Ti4NiAg4 intermetallic in I4/mmm
functional: r2SCAN
incompressibility: 120 GPa

La2SbTe in P4/mmm
functional: r2SCAN+rVV10
incompressibility: 60 GPa

lithium gold gallium oxide (LiAuGa2O4) in P-3m1
functional: r2SCAN
incompressibility: 154 GPa

W16Mo15Ga in Immm
functional: r2SCAN
incompressibility: 291 GPa